TaNb7 (space group No. 123), with the lattice vectors of TaW7 | DFT-PBEsol | density of electronic states g(E) within roughly 0.2 eV on either side of the Fermi level 1.332 states/eV per atom
fcc Au, +3% strain applied along the [110] axis | WC | density of electronic states g(E) within roughly 0.2 eV on either side of the Fermi level 0.277 states/eV per atom | avg. Fermi velocity vF 13.75 10⁵ m/s | direction-averaged Drude plasma frequency 9.020 eV | ρ0λ averaged over transport directions 8.437 10⁻¹⁶ Ω m² | uniaxial normal stress (compression negative) 3.033 GPa; vs lab value: unstrained Au (Fm-3m): plasma energy = 8.7 eV
Ta4NbW (space group C2/m), -1.6% biaxial strain in the (010) plane | optB86b-vdW | density of electronic states g(E) within roughly 0.2 eV on either side of the Fermi level 1.139 states/eV per atom
SrPdP (space group I41md), -1.5% uniaxial strain along [100] | DFT (r2SCAN) | density of electronic states g(E) within roughly 0.2 eV on either side of the Fermi level 0.411 states/eV per atom | strain energy Es 1.424 meV/atom | uniaxial normal stress (compression negative) -1.385 GPa
Ti4S3O3 (space group No. 5) | DFT (r2SCAN) | density of electronic states g(E) within roughly 0.2 eV on either side of the Fermi level 0.463 states/eV per atom | DOS spin polarization near EF 13.83 % | maximum local spin moment 0.570 μB
TaPt2 (space group No. 63), shear strain of +3% between the [001] and [100] directions | DFT (LDA) | density of electronic states g(E) within roughly 0.2 eV on either side of the Fermi level 0.413 states/eV per atom
NbTi2C2N (space group P3m1) | HSE12+SOC | density of electronic states g(E) within roughly 0.2 eV on either side of the Fermi level 0.230 states/eV per atom
ZrPtCoAl (space group No. 216) | DFT (LDA) (remark: not the ground state) | density of electronic states g(E) within roughly 0.2 eV on either side of the Fermi level 0.855 states/eV per atom | avg. Fermi velocity vF 3.267 10⁵ m/s | maximum local spin moment 0.049 μB
Zr3IrGa5 (space group P-62m) | r2SCAN+SOC | density of electronic states g(E) within roughly 0.2 eV on either side of the Fermi level 0.366 states/eV per atom
MgYRhCu (space group No. 216) | DFT-PBEsol | density of electronic states g(E) within roughly 0.2 eV on either side of the Fermi level 0.605 states/eV per atom | avg. Fermi velocity vF 5.514 10⁵ m/s | Hill-averaged shear modulus GH 27.38 GPa | Hill-averaged Young's modulus 75.05 GPa | elastic stiffness c11 123.7 GPa | elastic stiffness c12 82.87 GPa
TiRuPtAl (space group No. 216) | hybrid DFT (HSE06) | density of electronic states g(E) within roughly 0.2 eV on either side of the Fermi level 0.626 states/eV per atom | avg. Fermi velocity vF 4.285 10⁵ m/s
HfTaWMo (space group No. 6) | TM | density of electronic states g(E) within roughly 0.2 eV on either side of the Fermi level 0.976 states/eV per atom | avg. Fermi velocity vF 4.220 10⁵ m/s
YTaN2 (space group No. 194) | DFT (r2SCAN) | density of electronic states g(E) within roughly 0.2 eV on either side of the Fermi level 0.023 states/eV per atom
Rh3PtGa2 (space group No. 164) | optB88-vdW+SOC | density of electronic states g(E) within roughly 0.2 eV on either side of the Fermi level 0.571 states/eV per atom
Nb2CrMn (space group No. 225), +2% strain applied along the [001] axis | DFT (r2SCAN) | density of electronic states g(E) within roughly 0.2 eV on either side of the Fermi level 0.830 states/eV per atom | avg. Fermi velocity vF 3.940 10⁵ m/s | strain energy Es 5.935 meV/atom | uniaxial normal stress (compression negative) 6.583 GPa
Mg5TiGa2 (space group No. 21) | SOGGA | density of electronic states g(E) within roughly 0.2 eV on either side of the Fermi level 0.678 states/eV per atom | DOS spin polarization near EF 14.49 % | maximum local spin moment 0.620 μB
TiIrAl (space group No. 189) | optB86b-vdW | density of electronic states g(E) within roughly 0.2 eV on either side of the Fermi level 0.404 states/eV per atom
white tin (Sn), (100) in-plane biaxial strain of +0.8% | DFT-PBEsol | density of electronic states g(E) within roughly 0.2 eV on either side of the Fermi level 0.470 states/eV per atom | avg. Fermi velocity vF 12.69 10⁵ m/s | strain energy Es 0.447 meV/atom | average in-plane normal stress (+ tensile, − compressive) 0.358 GPa
C54 TiSi2 (space group No. 70), -1.2% strain applied along the [001] axis | SCAN+rVV10 | density of electronic states g(E) within roughly 0.2 eV on either side of the Fermi level 0.337 states/eV per atom | uniaxial normal stress (compression negative) -4.805 GPa
ScZr2Al6 (space group No. 191) | hybrid DFT (HSE06) | density of electronic states g(E) within roughly 0.2 eV on either side of the Fermi level 0.299 states/eV per atom
Ru5PdSi4 (space group P4/mmm), on the lattice of Ru5GeSi4 | DFT (r2SCAN) | density of electronic states g(E) within roughly 0.2 eV on either side of the Fermi level 0.628 states/eV per atom
TaV5 (space group No. 65), with the lattice vectors of TaW5 | hybrid DFT (HSE06) | density of electronic states g(E) within roughly 0.2 eV on either side of the Fermi level 1.385 states/eV per atom
CaPtLi2 (space group No. 123), with the lattice vectors of CaPtAu2 | BLYP | density of electronic states g(E) within roughly 0.2 eV on either side of the Fermi level 0.359 states/eV per atom | direction-averaged Drude plasma frequency 4.122 eV | Drude plasma frequency for light polarized in the basal plane 3.665 eV | unscreened plasma frequency along c 4.909 eV | ρ0λ averaged over transport directions 18.99 10⁻¹⁶ Ω m² | basal-plane ρλ 25.39 10⁻¹⁶ Ω m²
Ir3Au (space group No. 166), (0001) in-plane biaxial strain of -1% | r2SCAN+SOC | density of electronic states g(E) within roughly 0.2 eV on either side of the Fermi level 0.892 states/eV per atom | avg. Fermi velocity vF 4.881 10⁵ m/s
Ti2TaAl3 (space group No. 65) | r2SCAN+SOC | density of electronic states g(E) within roughly 0.2 eV on either side of the Fermi level 0.599 states/eV per atom
Fe2SnGe (space group P4/mmm) | DFT (LDA) | density of electronic states g(E) within roughly 0.2 eV on either side of the Fermi level 0.623 states/eV per atom | Hill-averaged shear modulus GH 58.24 GPa | Hill-averaged Young's modulus 158.9 GPa | elastic stiffness c11 269.2 GPa | elastic stiffness c12 182.2 GPa | elastic stiffness c13 134.0 GPa
RhCu3 (space group No. 47), with the lattice vectors of AuCu3 | SCAN+rVV10 (remark: doubtful: the cells may be in different spin or electronic states, so their differences needn't come from the stated change) | density of electronic states g(E) within roughly 0.2 eV on either side of the Fermi level 0.714 states/eV per atom | avg. Fermi velocity vF 3.783 10⁵ m/s
V5In (space group No. 65) | hybrid DFT (HSE06) | density of electronic states g(E) within roughly 0.2 eV on either side of the Fermi level 0.521 states/eV per atom
YCuZn5 (space group No. 123) | hybrid DFT (HSE06) | density of electronic states g(E) within roughly 0.2 eV on either side of the Fermi level 0.492 states/eV per atom
Cd4SSeTe2 (space group R3m), at 3 GPa | DFT (r2SCAN) | density of electronic states g(E) within roughly 0.2 eV on either side of the Fermi level 0.180 states/eV per atom
Ta3Cr (space group No. 123) | DFT (LDA) | density of electronic states g(E) within roughly 0.2 eV on either side of the Fermi level 1.174 states/eV per atom | avg. Fermi velocity vF 4.617 10⁵ m/s
MoRuNiAl (space group No. 216) | DFT-PBEsol | density of electronic states g(E) within roughly 0.2 eV on either side of the Fermi level 1.144 states/eV per atom | avg. Fermi velocity vF 2.114 10⁵ m/s | DOS spin polarization near EF -34.93 % | maximum local spin moment 0.495 μB